DFT results

Task: estimate the PBEsol result for Ge2Sb2S2Te3 in Cm.
Answer: mean bond length at the S site for 5-fold coordination 2.830 Å